crystal & symmetry & case & functional & remark & result \\
\hline
NiSbSe & P213 & r2SCAN structure & r²SCAN with spin–orbit coupling + Boltzmann transport with a constant mean free path & not checked against measurements & transverse Lorentz-force magnetoresistance Δρ/ρ (mean over three axes, B × MFP = 100 T nm) 1.8 %; transverse Lorentz-force magnetoresistance Δρ/ρ (mean over three axes, B × MFP = 1000 T nm) 57 %; orbital magnetoresistance with field parallel to current (average of three axes, B times mean free path = 100 T nm) 0.79 %; orbital magnetoresistance with field parallel to current (average of three axes, B times mean free path = 1000 T nm) 19 % \\
gas-phase reaction YCl2(OH) → YCl2 + OH & - & - & r²SCAN-D4//PBE0-D3(BJ) & not checked against measurements & bond dissociation enthalpy at 298 K 529.5 kJ mol⁻¹ \\
nonpolar orthorhombic Pbcn HfO$_2$ co-doped with 3.12% Al on the cation sublattice and 1.56% F on the anion sublattice & - & unstressed, disorder represented by a single Hf$_{31}$AlO$_{63}$F quasirandom cell & DFT (LDA) & not checked against measurements & energy relative to the polar orthorhombic Pca2_1 phase 106.8 meV per formula unit \\
N_O defect in a-In-Zn-O (In/Zn = 1/5) & - & O site with bond lengths of 2.08, 2.08 Å (O–Zn) and 2.20, 2.31 Å (O–In) before defect formation, ε$_F$ at the CBM, μ = ½E(N$_2$) and ½E(O$_2$) & HSE06 (relaxed in HSE06) & a learned potential made the glass; not checked against measurements, and a related check on crystals missed; one site in one model & formation energy in charge state +1 5.30 eV; formation energy in charge state 0 4.68 eV; formation energy in charge state -1 3.80 eV \\